DFT results

At the r2SCAN+rVV10 level, the reaction Si-CH3 + HCl → Si-Cl + CH4 of one molecule with one Si-CH3 bond in amorphous hydrogenated silicon carbonitride (a-SiCN:H) containing 39 at.% hydrogen (Si36N22C28H54 model) (one representative reaction site, r(Si–C) = 1.87 Å, first shell of attacked Si: 1 H + 3 C, of leaving C: 3 H + 1 Si, at 105°, 113° and 114° from the C–Si bond) (remark: the glass is a bond-switching model) shows a ZPVE contribution to the reactant-complex energy (w.r.t. the infinitely separated molecule and glass) of 0.05 eV and a ΔE_ZPE for the reaction of the free gas with the empty glass, with the by-product removed to the gas phase of 0.07 eV.
According to r2SCAN+rVV10, the reaction Si-O + CH3OH → Si-OCH3 + H-O of one molecule with one Si-O bond in organosilicate glass (SiCOH) with two methyl groups to three Si (modelled as Si27C18O45H54) (at one 1.63 Å bond picked for a low transition state and for a low product, with the attacked Si bonded to 4 O, and the leaving O to 2 Si at an angle of 126° to the bond) (remark: the glass is a bond-switching model) has a ZPVE contribution to the reactant-complex energy (w.r.t. the infinitely separated molecule and glass) of 0.05 eV, a zero-point energy (ZPE) contribution to the transition state energy, referenced to the isolated molecule and the empty glass of -0.04 eV and a change in zero-point energy on reaction (from the free molecule and the empty glass) of 0.05 eV.
According to r2SCAN+rVV10, the reaction Si-O + NH3 → Si-NH2 + H-O of one molecule with one Si-O bond in OSG (SiCOH) with a Si-CH2-Si to Si-O-Si ratio of 1:3 (Si32C16O48H32 cell) (for one representative 1.62 Å Si–O bond, attacked Si coordinated by 4 O, leaving O by 2 Si, Si–O–Si angle 144°) (remark: the glass is a bond-switching model) has a ZPVE contribution to the reactant-complex energy (w.r.t. the infinitely separated molecule and glass) of 0.06 eV, a zero-point energy (ZPE) contribution to the transition state energy, referenced to the isolated molecule and the empty glass of 0.04 eV and a change in zero-point energy on reaction (from the free molecule and the empty glass) of 0.09 eV.
According to r2SCAN+rVV10, the reaction Si-O + NH3 → Si-NH2 + H-O of one molecule with one Si-O bond in H-containing amorphous SiOCN (11 at.% H, simulated as Si40O40N18C10H14) (for one representative 1.64 Å Si–O bond, attacked Si coordinated by 4 O, leaving O by 2 Si, Si–O–Si angle 114°) (remark: the glass is a bond-switching model) has a ZPVE contribution to the reactant-complex energy (w.r.t. the infinitely separated molecule and glass) of 0.17 eV and a change in zero-point energy on reaction (from the free molecule and the empty glass) of 0.09 eV.
According to r2SCAN+rVV10, the reaction Si-Si + H2O → Si-OH + H-Si of one molecule with one Si-Si bond in a-SiC:H with 42 at.% H (modeled as Si40C44H60) (single reaction site chosen for low ETS, 2.4 Å bond, first shell of attacked Si: 3 C and 1 Si, of leaving Si: 3 C and 1 Si, θ at the leaving atom = 96°, 101° and 118° relative to the bond) (remark: the glass is a bond-switching model) has a ZPVE contribution to the reactant-complex energy (w.r.t. the infinitely separated molecule and glass) of 0.04 eV and a change in zero-point energy on reaction (from the free molecule and the empty glass) of 0.08 eV.
According to r2SCAN+rVV10, the reaction Ge-O + HF → Ge-F + H-O of one molecule with one Ge-O bond in amorphous GeO2 (at one 1.76 Å bond picked as typical, with the attacked Ge bonded to O at 1.74, O at 1.76, O at 1.76 and O at 1.77 Å, and the leaving O to 2 Ge at an angle of 126° to the bond) (remark: a learned potential made the glass) has a ZPVE contribution to the reactant-complex energy (w.r.t. the infinitely separated molecule and glass) of 0.08 eV.
At the r2SCAN+rVV10 level, the reaction Si-O + HF → Si-F + H-O of one molecule with one Si-O bond in amorphous Si36O75H6 cell representing SiO2 with one OH per six silicon atoms (single 1.64 Å bond picked for low TS energy, attacked Si 4-fold coordinated by O, leaving O 2-fold coordinated by Si, bond angle at that O 120°) (remark: the glass is a bond-switching model; counted from a lower form of the glass) shows a ZPVE contribution to the reactant-complex energy (w.r.t. the infinitely separated molecule and glass) of 0.08 eV, a zero-point energy (ZPE) contribution to the transition state energy, referenced to the isolated molecule and the empty glass of 0.01 eV and a change in zero-point energy on reaction (from the free molecule and the empty glass) of 0.10 eV.
According to r2SCAN+rVV10, the reaction Si-O + H2O → Si-OH + H-O of one molecule with one Si-O bond in non-crystalline SiO2 (a single 1.65 Å bond, picked for its low product energy, between the attacked Si (bound to 4 O) and the leaving O (bound to 2 Si, bond angle 157°)) (remark: a learned potential made the glass) has a ZPVE contribution to the reactant-complex energy (w.r.t. the infinitely separated molecule and glass) of 0.13 eV, a zero-point energy (ZPE) contribution to the transition state energy, referenced to the isolated molecule and the empty glass of 0.02 eV and a change in zero-point energy on reaction (from the free molecule and the empty glass) of 0.11 eV.
At the r2SCAN+rVV10 level, the reaction B-C + H2O → B-OH + H-C of one molecule with one B-C bond in H-containing amorphous SiBCN (8 at.% H, simulated as Si28B24N54C8H10) (single site selected for low ETS, d(B–C) = 1.59 Å, attacked B bonded to 2 N + 1 C, leaving C to 3 B + 1 Si at θ = 99°, 116°, 126° from this bond) (remark: the glass is a bond-switching model; this glass's gap and easiest reactions may be those of defects) shows a ZPVE contribution to the reactant-complex energy (w.r.t. the infinitely separated molecule and glass) of 0.14 eV, a zero-point energy (ZPE) contribution to the transition state energy, referenced to the isolated molecule and the empty glass of -0.02 eV and a change in zero-point energy on reaction (from the free molecule and the empty glass) of 0.16 eV.
According to r2SCAN+rVV10, the reaction Zr-O + NH3 → Zr-NH2 + H-O of one molecule with one Zr-O bond in non-crystalline ZrO2 (one scissile bond of 2.02 Å selected for a low-lying transition state, with 6 O around the target Zr and 3 Zr around the leaving O, whose other bonds are at 130° and 132° to it) (remark: a learned potential made the glass; other bonds change too) has a ZPVE contribution to the reactant-complex energy (w.r.t. the infinitely separated molecule and glass) of 0.13 eV.
According to r2SCAN+rVV10, the reaction Si-H + H2O → Si-OH + H2 of one molecule with one Si-H bond in a-Si:H with 10 at.% H (H12Si108 model) (at one 1.5 Å bond picked for a low product, with the attacked Si bonded to 1 H and 3 Si, and the leaving H to 1 Si) (remark: a learned potential made the glass; some cells of the glass have a lower form) has a ZPVE contribution to the reactant-complex energy (w.r.t. the infinitely separated molecule and glass) of 0.04 eV, a zero-point energy (ZPE) contribution to the transition state energy, referenced to the isolated molecule and the empty glass of -0.07 eV and a ΔE_ZPE for the reaction of the free gas with the empty glass, with the by-product removed to the gas phase of -0.15 eV.
At the r2SCAN+rVV10 level, the reaction Hf-N + H2O → Hf-OH + H-N of one molecule with one Hf-N bond in non-crystalline Hf2Si2O5N2 (attack on Hf bonded to 5 O and 2 N at one representative 2.08 Å bond, leaving N bonded to 1 Si and 2 Hf, its other bonds at 106° and 122° to the attacked one) (remark: a learned potential made the glass; other bonds change too) shows a ZPVE contribution to the reactant-complex energy (w.r.t. the infinitely separated molecule and glass) of 0.08 eV.
At the r2SCAN+rVV10 level, the reaction Si-O + H2 → Si-H + H-O of one molecule with one Si-O bond in non-crystalline Si2N2O (single site chosen for a low-energy transition state: bond length 1.63 Å, Si under attack with 3 O and 1 N neighbors, departing O with 2 Si neighbors and a bond angle of 120°) (remark: a learned potential made the glass) shows a ZPVE contribution to the reactant-complex energy (w.r.t. the infinitely separated molecule and glass) of 0.08 eV.
At the r2SCAN+rVV10 level, the reaction P=O + NH3 → P(NH2)-OH of one molecule with one P=O bond in phosphosilicate glass with one P to eight Si (modelled as Si32P4O74) (at one 1.46 Å bond picked as typical, with the attacked P bonded to O at 1.46, O at 1.55, O at 1.57 and O at 1.57 Å, and the double bond's O to 1 P) (remark: the glass is a bond-switching model; other bonds change too) shows a ZPVE contribution to the reactant-complex energy (w.r.t. the infinitely separated molecule and glass) of 0.15 eV.
According to r2SCAN+rVV10, the reaction Si-C + HF → Si-F + H-C of one molecule with one Si-C bond in silicon oxycarbide (amorphous, 9 at% C, 0 at% H, model formula Si42C10O64) (at one 1.97 Å Si–C bond selected for a low transition-state energy, attacked Si coordinated by 2 O and 2 C, leaving C by 4 Si at 84°, 104° and 129° to that bond) (remark: the glass is a bond-switching model) has a ZPVE contribution to the reactant-complex energy (w.r.t. the infinitely separated molecule and glass) of 0.07 eV, a zero-point energy (ZPE) contribution to the transition state energy, referenced to the isolated molecule and the empty glass of -0.03 eV and a change in zero-point energy on reaction (from the free molecule and the empty glass) of 0.13 eV.
According to r2SCAN+rVV10, the reaction Si-N + HF → Si-F + H-N of one molecule with one Si-N bond in amorphous hydrogenated silicon carbonitride (a-SiCN:H) containing 21 at.% hydrogen (Si46N32C26H28 model) (attack at Si bearing 3 N and 1 C, one 1.79 Å bond chosen as representative, leaving N attached to 3 Si with its other bonds 116° and 120° from it) (remark: the glass is a bond-switching model; this glass's gap and easiest reactions may be those of defects) has a ZPVE contribution to the reactant-complex energy (w.r.t. the infinitely separated molecule and glass) of 0.06 eV.
At the r2SCAN+rVV10 level, the reaction Al-O + H2O → Al-OH + H-O of one molecule with one Al-O bond in non-crystalline Al2SiO5 (single representative site, r(Al–O) = 1.87 Å, 5 O on the attacked Al, 4 Al on the leaving O, angles to the bond 84°/123°/138°) (remark: a learned potential made the glass; other bonds change too) shows a ZPVE contribution to the reactant-complex energy (w.r.t. the infinitely separated molecule and glass) of 0.16 eV and a change in zero-point energy on reaction (from the free molecule and the empty glass) of 0.18 eV.
According to r2SCAN+rVV10, the reaction Zr-O + H2O → Zr-OH + H-O of one molecule with one Zr-O bond in amorphous ZrSiO4 (at one 2.09 Å bond picked for a low transition state, with the attacked Zr bonded to 5 O, and the leaving O to 3 Zr at angles of 98° and 149° to the bond) (remark: a learned potential made the glass; other bonds change too) has a ZPVE contribution to the reactant-complex energy (w.r.t. the infinitely separated molecule and glass) of 0.14 eV.
According to r2SCAN+rVV10, the reaction Si-Si + NH3 → Si-NH2 + H-Si of one molecule with one Si-Si bond in amorphous SiOₓ with x = 1.5 (modelled as Si44O66) (at one 2.33 Å bond picked as typical, with the attacked Si bonded to 3 O and 1 Si, and the leaving Si to 1 O and 3 Si at angles of 104°, 108° and 114° to the bond) (remark: the glass is a bond-switching model; other bonds change too) has a ZPVE contribution to the reactant-complex energy (w.r.t. the infinitely separated molecule and glass) of 0.15 eV.
At the r2SCAN+rVV10 level, the reaction B-O + H2 → B-H + H-O of one molecule with one B-O bond in Si28B6P4O75 glass (a borophosphosilicate with Si, B and P in the atomic proportions 14:3:2) (for cleavage of one typical 1.35 Å bond between the B under attack (bound to 3 O) and the departing O (bound to 1 B and 1 Si, bond angle 142°)) (remark: the glass is a bond-switching model) shows a ZPVE contribution to the reactant-complex energy (w.r.t. the infinitely separated molecule and glass) of 0.06 eV, a zero-point energy (ZPE) contribution to the transition state energy, referenced to the isolated molecule and the empty glass of 0.14 eV and a change in zero-point energy on reaction (from the free molecule and the empty glass) of 0.25 eV.
According to r2SCAN+rVV10, the reaction Si-O + HBr → Si-Br + H-O of one molecule with one Si-O bond in OSG network (SiCOH) of composition Si22C22O33H66 with as many CH3 groups as silicon atoms (at a typical Si–O–Si linkage of 133°, breaking bond 1.63 Å, target Si bonded to 3 O and 1 C, leaving O to 2 Si) (remark: the glass is a bond-switching model) has a ZPVE contribution to the reactant-complex energy (w.r.t. the infinitely separated molecule and glass) of 0.04 eV and a change in zero-point energy on reaction (from the free molecule and the empty glass) of 0.13 eV.
At the r2SCAN+rVV10 level, the reaction As-Se + H2O → As-OH + H-Se of one molecule with one As-Se bond in amorphous As2Se3 (at one 2.4 Å bond picked for a low transition state and for a low product, with the attacked As bonded to 3 Se, and the leaving Se to 2 As at an angle of 86° to the bond) (remark: a learned potential made the glass) shows a ZPVE contribution to the reactant-complex energy (w.r.t. the infinitely separated molecule and glass) of 0.05 eV.
According to r2SCAN+rVV10, the reaction Si-N + H2O → Si-OH + H-N of one molecule with one Si-N bond in Si-rich a-SiN:H with 13 at.% H (Si52N56H16 model) (single representative site, d(Si–N) = 1.75 Å, attacked Si coordination: 1 H + 3 N, leaving N coordination: 3 Si, ∠Si–N–Si = 108° and 125° to the breaking bond) (remark: the glass is a bond-switching model; other bonds change too) has a ZPVE contribution to the reactant-complex energy (w.r.t. the infinitely separated molecule and glass) of 0.12 eV.
At the r2SCAN+rVV10 level, the reaction Si-CH3 + HCl → Si-Cl + CH4 of one molecule with one Si-CH3 bond in carbon-doped oxide (SiCOH) with one CH3 for every three Si (amorphous Si30C10O55H30 model) (site selected as typical, Si–C distance 1.84 Å, first shell of 3 O and 1 C for the attacked Si, 3 H and 1 Si for the leaving C, Si–C–neighbor angles 107°, 113°, 114°) (remark: the glass is a bond-switching model) shows a ZPVE contribution to the reactant-complex energy (w.r.t. the infinitely separated molecule and glass) of 0.04 eV, a zero-point energy (ZPE) contribution to the transition state energy, referenced to the isolated molecule and the empty glass of 0.06 eV and a ΔE_ZPE for the reaction of the free gas with the empty glass, with the by-product removed to the gas phase of 0.07 eV.
At the r2SCAN+rVV10 level, the reaction Na-O + H2O → Na-OH + H-O of one molecule with one Na-O bond in non-crystalline Na2Si2O5 (for cleavage of one typical Na–O bond of length 2.23 Å, Na center bound to 5 O, departing O bound to 1 Si and 3 Na, angles at O of 97°, 97° and 134° to the bond) (remark: a learned potential made the glass; other bonds change too) shows a ZPVE contribution to the reactant-complex energy (w.r.t. the infinitely separated molecule and glass) of 0.10 eV.